DFT results

- BaAsF (Cmcm), -1% (001) biaxial strain: HSE06 (remark: doubtful) density of electronic states g(E) within roughly 0.2 eV on either side of the Fermi level 0.153 states/eV per atom